We ran HSE06 on r²SCAN+rVV10 geometries on polar orthorhombic (Pca21) ZrO2 with Y on 6.25% of the cation sites and compensating vacancies on 1.56% of the O sites (ε_xx = ε_yy = -3% referred to the polar phase's (001) plane, this phase's own lowest-energy orientation, one SQS realization, Zr30Y2O63) (remark: not checked against measurements) and found that its computed band gap (counting any defect levels) is 4.89 eV.

When an O atom (neighbours Ga at 1.93 Å (which has 4 O), Zn at 1.97 Å (4 O), In at 2.24 Å (5 O), In at 2.25 Å (4 O); 2.79 Å from the defect) at an O vacancy (charge 0; the missing O was bonded to 1 In and 2 Ga; nearest metals In at 1.1 Å, Ga at 1.5 Å, Ga at 3.2 Å, Ga at 3.3 Å and Ga at 3.4 Å) in amorphous 1:4:1 indium-gallium-zinc oxide is calculated with LAK on r²SCAN geometries (remark: such values missed their lab check; a learned potential made the glass; includes a lasting rearrangement of the glass), the quadrupole coupling C_Q of ¹⁷O is -3.20 MHz and the field-gradient asymmetry η is 0.73.

We ran r2SCAN on Be at a substitutional site (Be(W)) in wolfram (Im-3m) (remark: the same calculation in PBEsol missed its lab check) and found that its isotropic principal value of the elastic dipole (positive if it expands the crystal) is -9.2 eV.

When an isolated pair of neutral V and Y atoms (lowest electronic state found) is calculated with scalar-relativistic r²SCAN, the highest occupied orbital energy (1.2 Å apart) is -3.89 eV, the highest occupied orbital energy (1.3 Å apart) is -3.53 eV, the highest occupied orbital energy (1.4 Å apart) is -3.18 eV, the highest occupied orbital energy (1.5 Å apart) is -2.82 eV, the highest occupied orbital energy (1.6 Å apart) is -2.63 eV and the highest occupied orbital energy (1.8 Å apart) is -3.24 eV.